First-principles data

We ran r2SCAN on Hf4NbC4 (I4/m) and found that its formation energy from the elements is -0.91 eV/atom.
We ran HSE06 on Ba2GeS4 (Pnma) and found that its theoretical VBM–CBM gap is 3.38 eV.